Al4 Fe5 Si1 [P4/mmm] (+3% biaxial strain in the (110) plane) was studied in HSE06 (remark: doubtful: the cell isn't fully relaxed), where its calculated band gap E_g equals 0.00 eV. Within r2SCAN, As1 B1 K3 P1 [Cc] is found to have an ε_s of 8.7.